DFT results

W₃ReSiP₅ in Cm; DFT-r2SCAN; formation energy: -0.34 eV/atom